solid Pb(C15H27Si)2 (C15H27Si has SMILES Cc1c(C)c([Si](C)(C)C(C)(C)C)[c-](C)c1C), molecular crystal, space group P21/c, 2 formula units per primitive cell, an ordered model of a disordered crystal
functional: rev-vdW-DF2
mean Pb-C bond length: 2.767 Å
shortest intermolecular C-H contact: 2.65 Å
shortest intermolecular H-H contact: 2.25 Å
shortest intermolecular C-C contact: 3.63 Å